Simulation summary

| Crystal | Symmetry | Theory | Mixing energy relative to GaAlP$_{2}$ and GaAlAs$_{2}$ in the P$\bar{4}$m2 structure [meV/atom] |
|---|---|---|---|
| Al1 As1 Ga1 P1 | No. 24 | PET-MAD-S 1.6 (machine-learned potential) | 4.060 |